DFT results

r²SCAN+rVV10 gives Mn2NbSe6 (C2/m) a Nb quadrupolar coupling constant C_Q (absolute value) of 47.2 MHz and a highest ν_NQR(Nb) of 7.47 MHz.
r²SCAN+rVV10 gives KCaYBr6 (P-31c) a Br quadrupolar coupling constant C_Q (absolute value) of 59.8 MHz and a highest ν_NQR(Br) of 32.4 MHz.
r²SCAN+rVV10 gives ordered Cs0.5K0.5GaI4 (R-3) a K quadrupolar coupling constant C_Q (absolute value) of 0.244 MHz, a highest ν_NQR(K) of 0.122 MHz, a V_zz(Ga) of -1.01 ×10²¹ V/m², a η_Q(Ga) of 0.00, a Ga quadrupolar coupling constant C_Q (absolute value) of 4.16 MHz and a highest ν_NQR(Ga) of 2.08 MHz.
r2SCAN predicts that Ca2BiHfO6 (R3) has a Hf quadrupolar coupling constant C_Q (absolute value) of 402 MHz and a highest ν_NQR(Hf) of 85.9 MHz.
r2SCAN gives TiNbMoZn (P4mm) a Nb quadrupolar coupling constant C_Q (absolute value) of 34.1 MHz, a highest ν_NQR(Nb) of 5.68 MHz, a V_zz(Mo) of 3.91 ×10²¹ V/m², a η_Q(Mo) of 0.00, a Mo quadrupolar coupling constant C_Q (absolute value) of 2.08 MHz and a highest ν_NQR(Mo) of 0.624 MHz.
r2SCAN predicts that NbIr3Al2 (P4/mmm) has an Al quadrupolar coupling constant C_Q (absolute value) of 0.560 MHz and a highest ν_NQR(Al) of 0.168 MHz.
r2SCAN predicts that MnCuGa (P6_3/mmc) has a Cu quadrupolar coupling constant C_Q (absolute value) of 16.3 MHz, a highest ν_NQR(Cu) of 8.34 MHz, a V_zz(Ga) of 8.60 ×10²¹ V/m², a η_Q(Ga) of 0.09, a Ga quadrupolar coupling constant C_Q (absolute value) of 35.6 MHz and a highest ν_NQR(Ga) of 17.8 MHz.
r2SCAN gives Ag3ZnIn2 (C2/c) an In quadrupolar coupling constant C_Q (absolute value) of 128 MHz and a highest ν_NQR(In) of 20.7 MHz.
r²SCAN+rVV10 gives C4H9Br3FMnN (P2_1) a Mn quadrupolar coupling constant C_Q (absolute value) of 6.94 MHz, a highest ν_NQR(Mn) of 1.93 MHz, a V_zz(F) of 28.2 ×10²¹ V/m² and a η_Q(F) of 0.00.
r2SCAN gives Mg2Au2Zn (Immm) a Zn quadrupolar coupling constant C_Q (absolute value) of 27.5 MHz and a highest ν_NQR(Zn) of 8.00 MHz.
r²SCAN+rVV10 predicts that CsNa2SbS4 (I-42m) has a Na quadrupolar coupling constant C_Q (absolute value) of 3.28 MHz, a highest ν_NQR(Na) of 1.64 MHz, a V_zz(Sb) of 0.148 ×10²¹ V/m², a η_Q(Sb) of 0.00, a Sb quadrupolar coupling constant C_Q (absolute value) of 1.94 MHz and a highest ν_NQR(Sb) of 0.581 MHz.
r2SCAN predicts that PbYCuSe3 (Cmcm) has a Cu quadrupolar coupling constant C_Q (absolute value) of 6.23 MHz and a highest ν_NQR(Cu) of 3.25 MHz.
r²SCAN+rVV10 gives KTaBr3Cl3 (R3m) a Ta quadrupolar coupling constant C_Q (absolute value) of 28.2 MHz, a highest ν_NQR(Ta) of 6.05 MHz, a V_zz(Br) of 18.8 ×10²¹ V/m², a η_Q(Br) of 0.41, a Br quadrupolar coupling constant C_Q (absolute value) of 140 MHz and a highest ν_NQR(Br) of 72.2 MHz.
r2SCAN predicts that Mg2Pd2Au3 (C2/m) has a Pd quadrupolar coupling constant C_Q (absolute value) of 62.7 MHz and a highest ν_NQR(Pd) of 18.5 MHz.
r2SCAN gives Rh2WGa (P4/mmm) a Ga quadrupolar coupling constant C_Q (absolute value) of 9.11 MHz and a highest ν_NQR(Ga) of 4.55 MHz.
r²SCAN+rVV10 predicts that Rb3TaTeSe3 (R3m) has a Ta quadrupolar coupling constant C_Q (absolute value) of 266 MHz, a highest ν_NQR(Ta) of 56.9 MHz, a V_zz(Te) of 11.6 ×10²¹ V/m², a η_Q(Te) of 0.00, a V_zz(Se) of 3.23 ×10²¹ V/m² and a η_Q(Se) of 0.18.